Computed values

We ran LDA on CdHgZn2Te4 [Pmm2, #25] and found that its calculated widest gap in the density of states around EF is 0.213 eV and its calculated HOMO-LUMO gap is 0.213 eV.

We ran r²SCAN on Sb on the Te site (Sb_Te) (site 1 of 2) in Cd2Zn2SeTe3 [C2, #5] (on 1 of 12 sublattice sites) and found that its calculated widest gap in the density of states around EF is 1.234 eV and its calculated HOMO-LUMO gap is 0.000 eV.

We ran HSE on a neutral Ge-on-Zn antisite defect (Ge_Zn) in Li2ZnGeO4 [Pmn21, #31] (32-atom simulation cell) and found that its calculated widest gap in the density of states around EF is 3.043 eV and its calculated HOMO-LUMO gap is 3.043 eV.

We ran PBE0 on As on the Se site (As_Se) (site 1 of 2) in Mo2VSe2Te4 [P3m1, #156] (on 1 of 8 sublattice sites) and found that its calculated widest gap in the density of states around EF is 0.623 eV, its calculated HOMO-LUMO gap is 0.623 eV, its net spin magnetisation per cell is 3 μB and its highest spin magnetic moment among all atomic sites is 1.295 μB.

When the neutral Te vacancy (V_Te) in Hf3S2SeTe3 [P31m, #157] (27-atom simulation cell) is calculated with r2SCAN+D3(BJ), the calculated widest gap in the density of states around EF is 0.562 eV and the calculated HOMO-LUMO gap is 0.000 eV.

When a neutral Se-on-Hg antisite defect (Se_Hg) in HgGa2Se3Te [P1, #1] (35-atom simulation cell) is calculated with CAM-B3LYP, the calculated widest gap in the density of states around EF is 4.142 eV and the calculated HOMO-LUMO gap is 4.142 eV.

When Sb on the Ta site (Sb_Ta) in trirutile Ta2VO6 (on 1 of 8 sublattice sites) is calculated with r2SCAN0 (remark: not the ground state; doubtful), the calculated widest gap in the density of states around EF is 2.215 eV and the calculated HOMO-LUMO gap is 2.215 eV.

When Fr2NiCl6 [Fm-3m, #225] is calculated with DD-r2SCANH, the calculated widest gap in the density of states around EF is 3.393 eV and the calculated HOMO-LUMO gap is 3.393 eV.

We ran DD-PBE0 on MgCd5S6 [P3m1, #156] and found that its calculated widest gap in the density of states around EF is 2.725 eV and its calculated HOMO-LUMO gap is 2.725 eV.

We ran HSE on Cd on the Hg site (Cd_Hg) in AgCuHgGeTe4 [I-4, #82] (on 1 of 5 sublattice sites) and found that its calculated widest gap in the density of states around EF is 0.461 eV and its calculated HOMO-LUMO gap is 0.461 eV.

When vanadium on the Ta site in thoreaulite (Ta2SnO6) (on 1 of 8 sublattice sites) is calculated with optB88-vdW, the calculated widest gap in the density of states around EF is 1.353 eV and the calculated HOMO-LUMO gap is 1.353 eV.

We ran r²SCAN on the neutral Cd vacancy (V_Cd) (next to 4 Se) in MgCd3S2Se2 [R3m, #160] (32-atom simulation cell) and found that its calculated widest gap in the density of states around EF is 1.504 eV and its calculated HOMO-LUMO gap is 0.000 eV.

We ran HSE on the neutral Cl vacancy (V_Cl) in SrInClBr2 [P21/m, #11] (30-atom simulation cell) (remark: doubtful: a label or description may not fit the structure that was computed) and found that its calculated widest gap in the density of states around EF is 1.952 eV, its calculated HOMO-LUMO gap is 0.950 eV and its highest spin magnetic moment among all atomic sites is 0.163 μB.

We ran GW (G0W0 from PBEsol) on Rb3BAs2 [C2/c, #15] (remark: doubtful: differences from other cells or methods may come from unequal k-meshes, smearings or other settings) and found that its calculated widest gap in the density of states around EF is 2.354 eV and its calculated HOMO-LUMO gap is 2.354 eV.

When Mo on the Si site (Mo_Si) in orthorhombic MgSiN2 (on 1 of 8 sublattice sites) is calculated with DD-r2SCANH (remark: doubtful), the calculated widest gap in the density of states around EF is 3.373 eV. In the lab, undoped MgSiN2 (Pna21) shows a band gap of 5.6 eV (X-ray emission and absorption).

We ran TASK on Sc3CrS6 [R-3, #148] and found that its calculated widest gap in the density of states around EF is 1.032 eV and its calculated HOMO-LUMO gap is 1.032 eV.